{"formula": "amorphous HfO2 with 6.7 OH per nm²", "case": "reaction O-H* + Hf(NEtMe)4 → O-Hf(NEtMe)3* + HNEtMe (Hf(NEtMe)4 = tetrakis(ethylmethylamido)hafnium) at a full inhibitor layer of ethanol (bound by EtOH + OH* → C2H5O* + H2O; 5.9 per nm²), 1.19 nm² cell, gas at 10 Pa", "xc": "transition-state theory on HSE06-D3(BJ)//r2SCAN+rVV10", "remark": "not checked against measurements; a lower path may exist; crowded by its periodic images; from a constrained structure, not a true saddle; one patch of a glass that a learned potential made; with estimated vibrations", "log10 of the rate constant of the reaction from the adsorbed state in s⁻¹ (250 °C)": -43.6}
{"formula": "Cu(111) (clean surface)", "case": "(cyclopentadienyl)trimethoxohafnium adsorbed on a full inhibitor layer of acetic acid (bound by AcOH → C2H3O2* + ½ H2; 6.7 per nm²), less one molecule per cell,, 1.48 nm² of surface per supercell", "xc": "transition-state theory on r2SCAN+rVV10", "remark": "not checked against measurements; with estimated vibrations", "Arrhenius activation energy of molecular desorption (250 °C) [eV]": 0.71, "log10 of the prefactor of molecular desorption in s⁻¹ (250 °C)": 18.3, "log10 of the rate constant of molecular desorption in s⁻¹ (150 °C)": 9.9, "log10 of the rate constant of molecular desorption in s⁻¹ (250 °C)": 11.5, "log10 of the rate constant of molecular desorption in s⁻¹ (350 °C)": 12.6}
{"formula": "W(110) (clean surface)", "case": "reaction [C6H6N]* + Hf(MeCp)2Me(OMe) → Me* + [C6H6N]Hf(MeCp)2(OMe)* (Hf(MeCp)2Me(OMe) = methoxo(methyl)bis(methylcyclopentadienyl)hafnium) at a full inhibitor layer of aniline (bound by aniline → C6H6N* + ½ H2; 2.7 per nm²), 1.48 nm² supercell, gas pressure 10 Pa", "xc": "transition-state theory on optB88-vdW//r2SCAN+rVV10", "remark": "not checked against measurements; an unconfirmed saddle; with estimated vibrations", "log10 of the net rate per site in s⁻¹, ignoring competing reactions (150 °C)": -8.0, "log10 of the net rate per site in s⁻¹, ignoring competing reactions (250 °C)": -7.5, "log10 of the net rate per site in s⁻¹, ignoring competing reactions (350 °C)": -7.4}
{"formula": "amorphous SiO2 surface with an OH density of 4.1 nm⁻²", "case": "reaction O-[C3H9Si]* + LaCp3 → O-La(C5H5)2* + [C3H9Si]C5H5 (LaCp3 = tris(cyclopentadienyl)lanthanum) at a full inhibitor layer of (dimethylamino)trimethylsilane (bound by SiMe3(NMe2) + H* → SiC3H9* + C2H7N; 2.8 per nm²), 1.45 nm² supercell, gas pressure 10 Pa", "xc": "transition-state theory on optB88-vdW//r2SCAN+rVV10", "remark": "not checked against measurements; a higher saddle may lie on the way; from a constrained structure, not a true saddle; one patch of a glass that a learned potential made; the slab has a lower form; the true top may be higher; with estimated vibrations", "log10 of the net rate per site in s⁻¹, ignoring competing reactions (150 °C)": -18.6, "log10 of the net rate per site in s⁻¹, ignoring competing reactions (250 °C)": -15.4, "log10 of the net rate per site in s⁻¹, ignoring competing reactions (350 °C)": -13.2}